| compound | space group | method | result |
|---|---|---|---|
| ScAg2Si2 | I4/mmm | DFT-r2SCAN | absorption of a small sphere in water (400 to 700 nm) 16 μm²/μm³; absorption of a small sphere in water (700 to 1350 nm) 6.4 μm²/μm³ |
| Y2HfN3 | I4/mmm | DFT-r2SCAN | absorption of a small sphere in water (400 to 700 nm) 11 μm²/μm³; absorption of a small sphere in water (700 to 1350 nm) 35 μm²/μm³ |
| ilmenite-type NaMgCl3 | - | DFT-r2SCAN | electron mass (in the ab plane) 0.39 m_e; electron mass (along c) 0.40 m_e |
| MgHfRhZn | F-43m | DFT-r2SCAN | plasma frequency 5.04 eV; rms Fermi velocity 5.48 ×10⁵ m/s; resistivity times mean free path 10.7 ×10⁻¹⁶ Ω m² |
| Ca2GdTaO6 | Pc, No. 7 | r²SCAN shifted to the HSE06 gap | refractive index at long wavelengths 1.96; electronic permittivity 3.84; refractive index at 589 nm 1.99; birefringence at long wavelengths 0.040; birefringence at 589 nm 0.043; Abbe number 43 |
| SrRhTeO6 | P-31c, No. 163 | DFT-r2SCAN | bulk over shear modulus 2.23; longitudinal sound speed 5.55 km/s; transverse sound speed 2.94 km/s; mean sound speed 3.29 km/s; Debye temperature 405 K; minimum lattice thermal conductivity 1.1 W/(m K) |
| ordered Pd2Sb0.5As0.5 | Cmc21, No. 36 | DFT-r2SCAN | permittivity at 633 nm (ε1) -5.8; permittivity at 633 nm (ε2) 20 |
| CsKSiOS2 | P-1 | r²SCAN+rVV10 | hole mass (at 25° from [1−11]) 0.95 m_e; hole mass (at 7° from [10−1]) 5.9 m_e |
| WP4O12 | C2/m, No. 12 | r²SCAN+U | elastic constant (C44) 17.4 GPa; elastic constant (C55) 18.9 GPa; elastic constant (C66) 2.5 GPa; elastic constant (C15) 27.0 GPa; elastic constant (C25) 6.1 GPa; elastic constant (C35) 5.3 GPa |
| Mo2SBr2 | Cmcm, No. 63 | r²SCAN with spin–orbit coupling | valence spin splitting 0.00 meV; valence spin splitting coefficient α 0.00 eV Å; conduction spin splitting 0.00 meV; conduction spin splitting coefficient α 0.00 eV Å |
| Ba2Ca2P2Se | I4/mmm, No. 139 | r²SCAN+rVV10 shifted to the HSE06 gap | refractive index at long wavelengths 2.80; electronic permittivity 7.86; refractive index at 589 nm 3.40; birefringence at long wavelengths 0.166; birefringence at 589 nm 0.430; onset of direct absorption at 1 per μm 1.18 eV |
| Mg2RhPd | P4/mmm, No. 123 | DFT-r2SCAN | absorption of a small sphere in water (400 to 700 nm) 21 μm²/μm³; absorption of a small sphere in water (700 to 1350 nm) 5.3 μm²/μm³ |
| Zr3InCN | P-3m1, No. 164 | DFT-r2SCAN | field gradient Vzz (N) -0.48 ×10²¹ V/m²; field gradient's asymmetry (N) 0.00; quadrupole coupling size (N) 0.237 MHz; highest NQR line (N) 0.177 MHz |
| CaMn4Se8 | R-3m | DFT-r2SCAN | states at the Fermi level 0.51 per eV per atom |
| Cs2MgTe2 | Ibam, No. 72 | r²SCAN+rVV10 shifted to the HSE06 gap | refractive index at long wavelengths 2.07; electronic permittivity 4.27; refractive index at 589 nm 2.18; birefringence at long wavelengths 0.046; birefringence at 589 nm 0.060; Abbe number 12 |
| LaAg3Cl6 | R-3, No. 148 | r²SCAN+rVV10 | hole mass (in the ab plane) 6.1 m_e; hole mass (along c) 12 m_e |